When orthorhombic GeZrO4 [Cmmm] is calculated with DFT-PBEsol, the static dielectric constant is 24.